DFT results

A Ga atom (with a share of the trapped electrons; neighbours O at 1.85, 1.86 and 1.88 Å; nearest metal In at 2.69 Å; 1.16 Å from the defect) at an O vacancy (charge 0; the missing O was bonded to 2 In and 1 Ga; nearest metals Ga at 1.2 Å, In at 1.8 Å, In at 2.6 Å, Ga at 3.3 Å and Zn at 3.6 Å) in reduced-density amorphous InGaZnO₄ (ρ = 5.53 g cm⁻³) was studied in HSE06 on r²SCAN geometries (remark: such values missed their lab check; a learned potential made the glass), where its ⁷¹Ga C_Q equals 10.0 MHz and its asymmetry parameter of the nuclear quadrupole interaction equals 0.66.